| Formula | Symmetry | Case | Functional | Remark | Result |
|---|---|---|---|---|---|
| GaF₃ | Cmcm | neutral fluorine vacancy (site 4 of 4), 24-atom supercell, Ga-rich conditions | r²SCAN+D4 | - | defect formation energy 2.08 eV |
| Sc₈FeCu₂(110) surface | C2/m | d_slab = 8.9 Å | DFT (LDA) | doubtful: it includes the strain energy of another functional's geometry | surface energy 1.54 J/m2 |
| HfVS₂TeSe | - | two-dimensional crystal | DFT-PBEsol | - | work function 5.22 eV |
| GeO₂(010) surface | Cc | d_slab = 13.4 Å | DFT-HSE06 | doubtful: the cells may differ in a second way, such as a distortion that only some of them made, so their differences needn't come from the stated change | electron affinity 4.45 eV |
| CsGdMnSe₃ | Cmcm | - | PBEsol+SOC | not the ground state; doubtful | largest spin moment on one atom 6.794 μB; largest orbital moment on one atom, in size 0.025 μB |
| SnSCNF | Pnma | neutral sulfur vacancy, 40-atom supercell | rVV10 | - | calculated widest gap near the Fermi level 2.730 eV; calculated gap between filled and empty levels 2.730 eV |
| SrB₆(110) surface | Pm3̄m | d_slab = 5.9 Å | TPSS | doubtful: it includes the strain energy of another functional's geometry | surface energy 2.79 J/m2 |
| InCrO₃ | R3̄ | neutral interstitial hydrogen, 40-atom supercell, referenced to the pure elements | DFT-HSE06 | doubtful: it includes the strain energy of another functional's geometry | defect formation energy 1.60 eV |
| Mg2Hf3ZrIn2 | Fmmm | - | DFT-HSE06 | - | volume 21.5 Å³/atom |
| CrRh₂Sn | I4/mmm | neutral tin vacancy, 32-atom supercell, referenced to the pure elements | SevenNet-0 (machine-learned potential) | - | defect formation energy 2.36 eV |
| Zr₄N₅ | - | (100)-oriented slab, around 11 angstroms thick, outermost nitrogen swapped out for carbon | DFT-PBEsol | - | work function 3.14 eV |
| MgPdF₆ | R3̄ | substitutional sodium on the magnesium site, 1 in every 4 substituted | DFT-HSE06 | - | calculated widest gap near the Fermi level 3.308 eV; calculated gap between filled and empty levels 0.000 eV; net spin moment of the cell 1 μB; largest spin moment on one atom 0.122 μB |
| ordered Ge₀.₂₅Si₀.₇₅(100) surface | P4̄m2 | hydrogen-terminated film, 13.6 Å thick | DFT-HSE06 | - | ionization energy 4.88 eV |
| ordered ZnS₀.₈Se₀.₂(100) surface | I4̄m2 | d_slab = 7.7 Å | DFT-PBEsol | - | electron affinity 3.63 eV |
| NbAu₄(110) surface | I4/m | d_slab = 13.5 Å | vdW-DF-C09 | - | density of states within about 0.2 eV of the Fermi level 0.632 states/eV per atom |
| ordered Hf₀.₅Zr₀.₂₅Ti₀.₂₅GeO₄ | Pmm2 | - | DFT-HSE06 | - | calculated band gap 3.47 eV |
| Ti₃NbGe₅Si₃ | P2 | neutral titanium vacancy (next to 5 Ge, 2 Nb, 5 Si and 2 Ti), 36-atom supercell, referenced to the pure elements | DFT-HSE06 | doubtful: it includes the strain energy of another functional's geometry | defect formation energy 4.01 eV |
| InS | Pnnm | substitutional tellurium on the indium site, 25% Te doping | DFT (LDA) | - | calculated gap between filled and empty levels 0.000 eV |
| US2O9 | P-1 | N substituting for O (site 1 of 9), 1 in 18 | r²SCAN0 | doubtful | calculated widest gap near the Fermi level 3.978 eV |
| Ta₂Mo₃ | P4/mmm | - | DFT-PBEsol | without LO-TO splitting | top optical phonon 260 cm-1 |
| MgPb₂S₂Se(101̄0) surface | P3̄m1 | d_slab = 14.0 Å | HISS | doubtful: it includes the strain energy of another functional's geometry | surface energy 0.38 J/m2 |
| PdAu₃Cu₄Sn₄ | I4mm | - | DFT (LDA) | doubtful | density of states within about 0.4 eV of the Fermi level 0.341 states/eV per atom |
| ZrMo₃S₇Te | P3m1 | - | TASK | - | density of states within about 0.4 eV of the Fermi level 0.155 states/eV per atom |
| MgAu6In | P-6m2 | neutral N interstitial, 24-atom cell | DFT-PBEsol | - | density of states within about 0.4 eV of the Fermi level 0.283 states/eV per atom |
| In2TeSe | P-3m1 | sheet, 2 layers | DFT (LDA) | - | calculated band gap 0.77 eV |
| Mg2CdZnTe4 | Cm | - | PBEsol+D3(BJ) | - | calculated widest gap near the Fermi level 1.383 eV; calculated gap between filled and empty levels 1.383 eV |
| MgC₂ | P4₂/mnm | substitutional barium on the magnesium site, 1 in every 8 substituted | DFT-r2SCAN | - | substitution energy 1.01 eV |
| ordered BaAg₂Sn₀.₅Ge₁.₅ | P4̄m2 | neutral barium vacancy, 30-atom supercell | DFT-r2SCAN | - | mean outward shift of the defect site's first shell of neighbours -0.039 Å; largest shift of a host atom 0.118 Å |
| CoPdNi2 | P4/mmm | (110) surface, 9.1 Å film | HSE12s | doubtful: the cells may be in different spin or electronic states, so their differences needn't come from the stated change | density of states within about 0.2 eV of the Fermi level 0.200 states/eV per atom; spin polarisation near the Fermi level -18.73 %; largest spin moment on one atom 2.433 μB |
| CaNiGe(100) surface | P4/nmm | d_slab = 12.4 Å | DFT (LDA) | doubtful: it includes the strain energy of another functional's geometry | surface energy 1.11 J/m2 |
| RbAmCO₅ | P6₃/mmc | neutral carbon vacancy, 48-atom supercell | LDA+U | doubtful | density of states within about 0.4 eV of the Fermi level 0.175 states/eV per atom; spin polarisation near the Fermi level 60.40 % |
| Cu₆ZnO₈ | Fm3̄m | - | MACE-MPA-0 (machine-learned potential) | - | energy of formation -0.81 eV/atom |